First-principles data

[ωB97M-V//ωB97X-D3(BJ)] gas-phase dissociative electron attachment e⁻ + TeCl(NMe2) → Te(NMe2)⁻ + Cl (remark: not checked against measurements): 0 K thermochemical threshold energy = 1.13 eV
[r2SCAN-D4//ωB97X-D3(BJ)] gas-phase dissociative ionization e⁻ + GeH3(NMe2) → GeH2(NMe2) + H⁺ + 2 e⁻ (remark: not checked against measurements): 0 K thermochemical threshold energy = 16.78 eV
[r2SCAN-D4//ωB97X-D3(BJ)] gas-phase dissociative electron attachment e⁻ + SnH2(NMe3) → SnH2⁻ + NMe3 (remark: not checked against measurements): 0 K thermochemical threshold energy = -0.26 eV
[r2SCAN-D4//ωB97X-D3(BJ)] the gas-phase dissociative ionization e⁻ + SiMe2(SiH3) → SiMe(SiH3) + CH3⁺ + 2 e⁻ (remark: not checked against measurements): 0 K thermochemical threshold energy = 13.11 eV
[PBE0-D3(BJ)//ωB97X-D3(BJ)] dissociative electron attachment to gas-phase GeOF yielding O⁻ and GeF (remark: not checked against measurements): 0 K thermochemical threshold energy = 2.61 eV
[ωB97M-V//ωB97X-D3(BJ)] gas-phase dissociative electron attachment e⁻ + AlF3(OMe2) → AlF2(OMe2) + F⁻ (remark: not checked against measurements): 0 K thermochemical threshold energy = 3.86 eV
[ωB97M-V//ωB97X-D3(BJ)] dissociative electron attachment to gas-phase RhCl(PF3)2 yielding Cl⁻ and Rh(PF3)2 (remark: not checked against measurements): 0 K thermochemical threshold energy = 0.06 eV
[CCSD(T)//ωB97X-D3(BJ)] gas-phase dissociative ionization e⁻ + RuCp → Ru + Cp⁺ + 2 e⁻ (remark: not checked against measurements; some of this molecule's thresholds have a large triples correction; an atom's spin-orbit lowering may be too small): 0 K thermochemical threshold energy = 11.80 eV
[r2SCAN-D4//ωB97X-D3(BJ)] the gas-phase dissociative electron attachment e⁻ + InMe3(SMe2) → InMe2(SMe2) + CH3⁻ (remark: not checked against measurements): 0 K thermochemical threshold energy = 2.64 eV
[PBE0-D3(BJ)//ωB97X-D3(BJ)] the gas-phase ion-pair formation e⁻ + RuH2(CO) → RuH2⁻ + CO⁺ + e⁻ (remark: not checked against measurements): 0 K thermochemical threshold energy = 15.64 eV
[CCSD(T)//ωB97X-D3(BJ)] the gas-phase ion-pair formation e⁻ + RhH(CO)2 → RhH(CO)⁻ + CO⁺ + e⁻ (remark: not checked against measurements): 0 K thermochemical threshold energy = 14.29 eV
[r2SCAN-D4//ωB97X-D3(BJ)] the gas-phase dissociative electron attachment e⁻ + SiHClBr → SiHCl⁻ + Br (remark: not checked against measurements): 0 K thermochemical threshold energy = 1.65 eV
[B2GP-PLYP-D3(BJ)//ωB97X-D3(BJ)] dissociative electron attachment to gas-phase AlBr2 yielding Br⁻ and AlBr (remark: not checked against measurements): 0 K thermochemical threshold energy = -0.87 eV
[PBE0-D3(BJ)//ωB97X-D3(BJ)] gas-phase dissociative ionization e⁻ + HfCl3(NHMe) → HfCl2(NHMe)⁺ + Cl + 2 e⁻ (remark: not checked against measurements): 0 K thermochemical threshold energy = 12.14 eV
[r2SCAN-D4//ωB97X-D3(BJ)] gas-phase ion-pair formation e⁻ + Si(vinyl)4 → Si(vinyl)3⁺ + C2H3⁻ + e⁻ (remark: not checked against measurements): 0 K thermochemical threshold energy = 9.39 eV
[CCSD(T)//ωB97X-D3(BJ)] dissociative electron attachment to gas-phase Bi(SH) giving Bi⁻ + SH (remark: not checked against measurements): 0 K thermochemical threshold energy = 1.09 eV
[r2SCAN-D4//ωB97X-D3(BJ)] the gas-phase ion-pair formation e⁻ + CF3CHO → CF3⁻ + HCO⁺ + e⁻, parent molecule: trifluoroacetaldehyde (remark: not checked against measurements): 0 K thermochemical threshold energy = 10.17 eV
[r2SCAN-D4//ωB97X-D3(BJ)] gas-phase dissociative ionization e⁻ + nBuNH2 → CH3CH2CH2CHNH2⁺ + H + 2 e⁻, parent molecule: butylamine: 0 K thermochemical threshold energy = 9.25 eV
[B2GP-PLYP-D3(BJ)//ωB97X-D3(BJ)] gas-phase dissociative ionization e⁻ + GaMe(OiPr) → GaMe⁺ + OiPr + 2 e⁻ (remark: not checked against measurements): 0 K thermochemical threshold energy = 10.22 eV
[ωB97M-V//ωB97X-D3(BJ)] the gas-phase dissociative electron attachment e⁻ + Hacnac → CH3NHC(CH2)CHC(O)CH3 + H⁻, parent molecule: 4-methylamino-3-penten-2-one (remark: not checked against measurements): 0 K thermochemical threshold energy = 3.11 eV
[CCSD(T)//ωB97X-D3(BJ)] the gas-phase dissociative electron attachment e⁻ + AsH(tBu) → AsH + tBu⁻ (remark: not checked against measurements): 0 K thermochemical threshold energy = 2.23 eV
[PBE0-D3(BJ)//ωB97X-D3(BJ)] gas-phase EI fragmentation pathway SiH(SH) + e⁻ → Si(SH) + H⁺ + 2e⁻ (remark: not checked against measurements): 0 K thermochemical threshold energy = 16.67 eV
[ωB97M-V//ωB97X-D3(BJ)] gas-phase ion-pair formation e⁻ + B(SiMe3)Cl2 → B(SiMe3)Cl⁺ + Cl⁻ + e⁻ (remark: not checked against measurements): 0 K thermochemical threshold energy = 7.75 eV
[CCSD(T)//ωB97X-D3(BJ)] dissociative attachment process e + SiBr2I → I + SiBr2⁻ in the gas phase (remark: not checked against measurements): 0 K thermochemical threshold energy = -0.10 eV
[r2SCAN-D4//ωB97X-D3(BJ)] electron-impact fragmentation of ReO2Cl gas into the cation ReO2⁺ and the atomic anion Cl⁻ (remark: not checked against measurements; a ground state's spin is unsure): 0 K thermochemical threshold energy = 10.41 eV
[B2GP-PLYP-D3(BJ)//ωB97X-D3(BJ)] the gas-phase ion-pair formation e⁻ + RhF2(OH) → RhF(OH)⁺ + F⁻ + e⁻ (remark: not checked against measurements): 0 K thermochemical threshold energy = 9.49 eV
[ωB97M-V//ωB97X-D3(BJ)] dissociative electron attachment to gas-phase C2F3I yielding F⁻ and CFICF, parent molecule: trifluoroiodoethylene (remark: not checked against measurements): 0 K thermochemical threshold energy = 2.11 eV
[B2GP-PLYP-D3(BJ)//ωB97X-D3(BJ)] gas-phase dissociative electron attachment e⁻ + AlMe2(O2CH) → AlMe(O2CH) + CH3⁻ (remark: not checked against measurements): 0 K thermochemical threshold energy = 3.68 eV
[PBE0-D3(BJ)//ωB97X-D3(BJ)] gas-phase dissociative ionization e⁻ + GeH(vinyl) → GeH + C2H3⁺ + 2 e⁻ (remark: not checked against measurements): 0 K thermochemical threshold energy = 11.80 eV
[r2SCAN-D4//ωB97X-D3(BJ)] the gas-phase dissociative electron attachment e⁻ + MeNHNH2 → NHMe⁻ + NH2, parent molecule: methylhydrazine (remark: not checked against measurements): 0 K thermochemical threshold energy = 2.11 eV
[r2SCAN-D4//ωB97X-D3(BJ)] reaction WSCl(g) + e⁻ → WCl⁺(g) + S(g) + 2e⁻ (remark: not checked against measurements): 0 K thermochemical threshold energy = 13.64 eV
[r2SCAN-D4//ωB97X-D3(BJ)] the gas-phase dissociative ionization e⁻ + COI2 → CI2 + O⁺ + 2 e⁻ (remark: not checked against measurements): 0 K thermochemical threshold energy = 21.14 eV